According to SevenNet-0 (machine-learned potential), InGaAlSb3 (space group Cm, monoclinic) ([001] axis strained uniaxially by -1.5%) (remark: without LO-TO splitting) has a highest zone-center phonon frequency of 282 cm⁻¹.
At the LAK level, NbPt (space group Pmma) (+1.2% shear strain between [010] and [001]) shows a calculated band gap of 0.00 eV. When unstrained NbPt (phase not stated) is measured, the band gap is 0 eV (a metal, no gap).
According to PBEsol+DMFT, TiCoNi2 (space group P4/mmm, tetragonal) (under biaxial strain of +2% in the (001) plane) has a largest lasting moment of a d shell in the paramagnet of 0.352 μB, a largest instantaneous moment of a d shell of 1.613 μB and a mass enhancement of the quasiparticles of 1.580.
At the HSE06 hybrid DFT level, CaGa2Se2Te2 (space group Cccm) shows a calculated band gap of 1.76 eV.
At the r²SCAN+rVV10 level, Nb4Ir3Rh (space group Pmmm, orthorhombic) shows a formation energy of -0.55 eV per atom.
At the mTASK level, BaNiO3 (space group P63mc, hexagonal) (under biaxial strain of +2% in the (10-10) plane) shows a calculated band gap of 1.99 eV.
At the r2SCAN meta-GGA level, CrV2CN2 (space group Fmmm, orthorhombic) (under biaxial strain of +1% in the (001) plane) (remark: doubtful) shows a net magnetic moment of 0.00 μB per atom.
At the SCAN level, CrNi (space group P4/mmm, tetragonal) (in the CrPt lattice) shows a density of states within about 0.4 eV of the Fermi level of 1.160 states/eV per atom, a spin polarisation near the Fermi level of -8.76 % and a largest spin moment on one atom of 2.920 μB.